Calculated properties

r2SCAN+rVV10 run on amorphous SiO2 with one OH group to six Si (modelled as Si36O75H6), reaction Si-OH + H2 → Si-H + H2O of one molecule with one Si-OH bond, at one 1.62 Å bond picked for a low transition state, with the attacked Si bonded to 4 O, and the leaving O to 1 H and 1 Si at an angle of 114° to the bond, in the product (remark: the glass is a bond-switching model) finished: distance from the attacked Si to the molecule's attacking H = 1.47 Å
r2SCAN+rVV10 run on Si0.5Ge0.5(100)-(2×1), with one H on each dimer atom, etch step (*Ge)2(*SiH)GeH + O(g) → (*Ge)2(*SiH)Ge• + OH(g) (O• taking H), 1.22 nm² cell (remark: this method missed its lab check on barriers; a spin crossing wasn't calculated; a structure isn't fully relaxed; no saddle was found; one random arrangement of the alloy; other bonds change too; semilocal DFT tends to lower or remove radicals' barriers) finished: overall barrier (largest rise from any state to a later one, desorption included) = 2.32 eV